When diffusion of the pair of substitutional As and a vacancy on Si sites along the Σ13 (510)[001] symmetric tilt grain boundary in diamond-cubic Si (charge 0) is calculated with DD-PBE0 (remark: not checked against measurements), the energy change on moving the defect from bulk silicon to its segregation site (negative if trapped) is -1.33 eV.